Simulation summary

We ran LAK on r2SCAN geometries on an O atom (bonded to 2 In and 2 Zn; 2.38 Å from the defect) at an O vacancy holding two H (charge 0; as two H on metals; the missing O was bonded to 4 In; nearest metals In at 2.2 Å, In at 2.3 Å, In at 2.4 Å, In at 2.8 Å and Zn at 3.0 Å) in amorphous In-Ga-Zn oxide (In:Ga:Zn = 2:1:3) (remark: such values missed their lab check; a learned potential made the glass) and found that its C_Q (e²qQ/h) of ¹⁷O is 2.28 MHz.
We ran TASK on r2SCAN geometries on InGaZnO4 (R3m) with Re on 11.1% of the In sites (1.4×10²¹ cm⁻³) (crystal with Ga and Zn in separate layers, periodic array of neutral dopants, at the undoped r2SCAN lattice, no spin-orbit coupling) (remark: not checked against measurements) and found that its Fermi level relative to the conduction band minimum is 1.193 eV.
We ran r2SCAN+rVV10 on a Sn atom (bonded to 4 N) of intact adsorbed Sn(NMe2)4 on clean Ge(100)-p(2×2) surface with asymmetric dimers (adsorbed at a surface density of 0.78 × 10¹⁴ per cm²) (remark: at best metastable, as a reacted form is lower) and found that its shortest Sn–N bond length is 2.03 Å, its distance from Sn to its farthest bonded N neighbor is 2.23 Å and its z coordinate relative to the highest non-hydrogen atom of the slab without adsorbate is 2.0 Å.
We ran r2SCAN meta-GGA on a substrate-free layer, 0.71 nm thick, parallel to the (111) plane of silver (#225) (3-atomic-layer slab, ordered O adsorption on the top side at a coverage of 6.9 × 10¹⁴ atoms/cm², conduction along [1-21] at 300 K) (remark: not checked against measurements; magnetic here, unlike the bulk, perhaps spuriously) and found that its Sharvin conductance per unit width with EF shifted by -0.2 eV is 4.96 G₀/nm, its Sharvin conductance per unit width with EF shifted by -0.1 eV is 5.34 G₀/nm, its Sharvin conductance per unit width with EF shifted by +0.1 eV is 5.63 G₀/nm and its Sharvin conductance per unit width with EF shifted by +0.2 eV is 5.92 G₀/nm.